CuAgZnGeS₄ (I4̄)
functional: hybrid DFT (HSE06)
remark: without LO-TO splitting
top optical phonon: 380 cm-1

RbLiS (P-6m2)
functional: MS2
theoretical band gap: 2.9 eV